Simulation summary

| compound | space group | functional | remark | ΔE_mix vs. Cmcm Cu₂O and Cmcm Ag₂O [meV atom⁻¹] |
|---|---|---|---|---|
| monoclinic Cu₇AgO₄ | C2/m, no. 12 | HSE06 | doubtful: the cell and its end members may not have kept one structure | -1.265 |